Relaxed structures from a DFT study of the etch step *OH + *OH → *O + H2O(g) (H2O forming from OH and a neighbouring OH; once the site has reacted with 2 HF) on bare anatase TiO2(101)

They can include metastable forms and reference structures, such as a clean host or a free molecule. Learned potentials proposed many of the starting structures, and made any amorphous part.

A slab (F2O95Ti48), relaxed in r2SCAN+rVV10 with the first 36 atoms held:
145
Lattice="11.3252 0 0 0 10.2475 0 0 0 27.5" pbc="T T F"
O 3.773 1.525 6
O 7.548 1.525 6
O 11.323 1.525 6
O 1.885 6.649 6
O 5.661 6.649 6
O 9.436 6.649 6
O 1.886 3.627 6.66
O 5.661 3.627 6.66
O 9.436 3.627 6.66
O 3.773 8.751 6.66
O 7.548 8.751 6.66
O 11.323 8.751 6.66
Ti 3.774 3.12 6.878
Ti 7.549 3.12 6.878
Ti 11.324 3.12 6.878
Ti 1.886 8.243 6.878
Ti 5.661 8.243 6.878
Ti 9.436 8.243 6.878
Ti 3.773 0.345 7.408
Ti 7.548 0.345 7.408
Ti 11.323 0.345 7.408
O 3.773 5.083 7.402
O 7.548 5.083 7.402
O 11.323 5.083 7.402
Ti 1.885 5.469 7.408
Ti 5.66 5.469 7.408
Ti 9.435 5.469 7.408
O 1.886 10.207 7.402
O 5.661 10.207 7.402
O 9.436 10.207 7.402
O 3.773 2.171 8.378
O 7.549 2.171 8.378
O 11.324 2.171 8.378
O 1.886 7.295 8.378
O 5.661 7.295 8.378
O 9.436 7.295 8.378
O 3.773 10.165 9.448
O 1.884 5.039 9.452
O 5.663 5.039 9.452
O 9.436 5.034 9.466
O -0.001 10.167 9.452
O 7.548 10.167 9.452
Ti 0 1.669 10.32
Ti 3.774 1.672 10.32
Ti 7.547 1.67 10.32
Ti 1.886 6.794 10.32
Ti 5.662 6.794 10.32
Ti 9.437 6.774 10.306
O 1.885 2.071 10.372
O 5.662 2.071 10.371
O 9.436 2.072 10.374
O 3.774 7.192 10.369
O 7.552 7.189 10.373
O 11.32 7.189 10.373
O 3.774 3.565 10.949
O 1.884 8.688 10.936
O 5.663 8.689 10.936
O 9.436 8.689 10.934
O 7.549 3.563 10.955
O 11.323 3.563 10.955
Ti 9.436 3.928 11.038
Ti 1.885 3.953 10.996
Ti 5.661 3.953 10.996
Ti 3.773 9.073 10.986
Ti 7.554 9.07 10.992
Ti 11.316 9.07 10.992
O 3.774 0.61 11.838
O 7.56 0.615 11.847
O 11.313 0.615 11.847
O 1.886 5.736 11.843
O 5.661 5.736 11.843
O 9.436 5.732 11.853
O 1.878 3.535 12.964
O 5.669 3.535 12.964
O 9.436 3.524 13.013
O 3.774 8.657 12.951
O 7.55 8.661 12.952
O 11.323 8.662 12.952
Ti 0.006 0.2 13.804
Ti 3.773 0.196 13.804
Ti 7.54 0.202 13.804
Ti 1.887 5.322 13.813
Ti 5.664 5.322 13.813
Ti 9.437 5.299 13.766
O 1.885 0.586 13.857
O 5.663 0.586 13.858
O 9.437 0.591 13.901
O 3.774 5.701 13.861
O 7.554 5.699 13.861
O 11.319 5.7 13.86
O 3.774 2.081 14.411
O 1.885 7.2 14.423
O 5.663 7.2 14.423
O 9.436 7.205 14.419
O 0.001 2.068 14.478
O 7.546 2.068 14.478
Ti 1.888 2.482 14.493
Ti 5.656 2.482 14.493
Ti 3.773 7.6 14.478
Ti 7.559 7.595 14.475
Ti 11.313 7.592 14.475
Ti 9.436 2.414 14.631
O 0 9.353 15.336
O 3.774 9.357 15.336
O 7.548 9.353 15.336
O 1.878 4.242 15.353
O 5.669 4.242 15.353
O 9.436 4.272 15.389
O 1.941 2.005 16.431
O 5.607 2.005 16.431
O 0.001 7.117 16.419
O 3.774 7.109 16.427
O 7.546 7.117 16.419
O 9.436 2.061 16.552
Ti 9.437 3.873 17.248
Ti 1.885 3.833 17.397
Ti 5.664 3.833 17.397
O 3.774 4.222 17.392
O 7.555 4.22 17.406
O 11.318 4.22 17.407
Ti 3.774 8.932 17.388
Ti 0.037 8.967 17.354
Ti 7.511 8.967 17.355
O 1.9 9.329 17.353
O 5.648 9.328 17.353
O 9.436 9.399 17.384
Ti 1.909 1.057 17.931
Ti 5.638 1.057 17.932
Ti 3.774 6.167 17.933
Ti 7.553 6.195 17.938
Ti 11.319 6.194 17.938
O 0.046 0.566 18.074
O 7.502 0.566 18.074
O 9.436 5.701 18.129
O 3.774 0.518 18.18
Ti 9.436 0.875 18.203
O 1.885 5.674 18.153
O 5.663 5.674 18.154
O 1.888 2.656 18.802
O 5.661 2.656 18.802
O 0.009 7.807 18.778
O 3.774 7.772 18.801
O 7.539 7.807 18.779
F 9.436 2.792 18.873
F 9.437 0.473 19.923

A slab (F2O95Ti48), relaxed in r2SCAN+rVV10 with the first 36 atoms held:
145
Lattice="11.3252 0 0 0 10.2475 0 0 0 27.5" pbc="T T F"
O 3.773 1.525 6
O 7.548 1.525 6
O 11.323 1.525 6
O 1.885 6.649 6
O 5.661 6.649 6
O 9.436 6.649 6
O 1.886 3.627 6.66
O 5.661 3.627 6.66
O 9.436 3.627 6.66
O 3.773 8.751 6.66
O 7.548 8.751 6.66
O 11.323 8.751 6.66
Ti 3.774 3.12 6.878
Ti 7.549 3.12 6.878
Ti 11.324 3.12 6.878
Ti 1.886 8.243 6.878
Ti 5.661 8.243 6.878
Ti 9.436 8.243 6.878
Ti 3.773 0.345 7.408
Ti 7.548 0.345 7.408
Ti 11.323 0.345 7.408
O 3.773 5.083 7.402
O 7.548 5.083 7.402
O 11.323 5.083 7.402
Ti 1.885 5.469 7.408
Ti 5.66 5.469 7.408
Ti 9.435 5.469 7.408
O 1.886 10.207 7.402
O 5.661 10.207 7.402
O 9.436 10.207 7.402
O 3.773 2.171 8.378
O 7.549 2.171 8.378
O 11.324 2.171 8.378
O 1.886 7.295 8.378
O 5.661 7.295 8.378
O 9.436 7.295 8.378
O 1.886 5.041 9.449
O 5.66 5.043 9.451
O 9.437 5.043 9.452
O 3.775 10.162 9.453
O 7.548 10.159 9.464
O 11.323 10.162 9.451
Ti 7.544 1.636 10.313
Ti 0.001 1.67 10.32
Ti 3.776 1.67 10.322
Ti 1.889 6.795 10.32
Ti 5.662 6.793 10.321
Ti 9.434 6.805 10.307
O 1.886 2.068 10.369
O 5.663 2.066 10.372
O 9.435 2.068 10.37
O 3.774 7.193 10.374
O 7.55 7.192 10.378
O 11.322 7.193 10.372
O 3.774 3.563 10.939
O 7.548 3.567 10.938
O 11.323 3.563 10.941
O 1.886 8.688 10.947
O 9.437 8.687 10.946
Ti 1.887 3.949 10.986
Ti 5.669 3.947 10.991
Ti 9.425 3.934 10.981
O 5.661 8.687 10.951
Ti 3.774 9.078 10.997
Ti 11.324 9.075 10.992
Ti 7.546 9.058 11.059
O 3.772 0.611 11.844
O 11.324 0.611 11.843
O 1.885 5.732 11.841
O 5.669 5.736 11.846
O 9.428 5.74 11.846
O 7.55 0.612 11.853
O 1.888 3.531 12.956
O 5.66 3.534 12.954
O 9.435 3.538 12.959
O 3.78 8.658 12.967
O 7.55 8.65 12.995
O 11.318 8.656 12.961
Ti 9.43 5.359 13.749
Ti 7.533 0.138 13.809
Ti 0.011 0.194 13.81
Ti 3.778 0.192 13.818
Ti 1.889 5.319 13.804
Ti 5.665 5.322 13.806
O 1.888 0.577 13.857
O 5.66 0.575 13.857
O 9.435 0.576 13.863
O 3.774 5.703 13.866
O 7.553 5.7 13.898
O 11.321 5.708 13.859
O 3.773 2.071 14.437
O 7.548 2.078 14.425
O 11.324 2.069 14.433
Ti 9.417 2.433 14.448
O 1.889 7.201 14.414
Ti 1.886 2.477 14.482
Ti 5.668 2.472 14.478
O 5.659 7.193 14.455
O 9.44 7.195 14.464
Ti 0.003 7.6 14.487
Ti 3.775 7.598 14.493
Ti 7.542 7.557 14.672
O 1.875 4.23 15.344
O 5.658 4.226 15.341
O 9.447 4.243 15.347
O 0.009 9.36 15.351
O 3.776 9.36 15.359
O 7.534 9.379 15.378
O 1.88 1.981 16.435
O 5.673 1.983 16.423
O 9.423 1.997 16.429
O 0.061 7.122 16.431
O 3.747 7.121 16.435
O 7.531 7.143 16.52
Ti 9.406 3.952 17.201
O 9.436 9.373 17.337
Ti 1.883 3.81 17.389
Ti 5.657 3.842 17.367
O 3.763 4.209 17.362
O 7.559 4.212 17.381
O 11.322 4.195 17.39
Ti 0.028 8.942 17.39
Ti 3.785 8.947 17.402
Ti 7.516 8.87 17.396
O 1.882 9.336 17.41
O 5.664 9.334 17.426
Ti 1.889 1.047 17.942
Ti 9.41 0.952 17.854
Ti 5.673 1.066 17.937
Ti 0.025 6.167 17.93
Ti 3.767 6.167 17.935
O 9.47 5.686 18.044
O 3.774 0.548 18.14
O 5.627 5.672 18.123
O 11.302 0.548 18.161
O 7.569 0.579 18.165
O 1.886 5.647 18.176
Ti 7.535 6.096 18.364
O 1.889 2.643 18.809
O 5.648 2.668 18.786
F 9.448 2.674 18.8
O 3.769 7.773 18.805
O 11.301 7.776 18.797
O 7.575 7.845 18.885
F 7.602 5.363 19.973
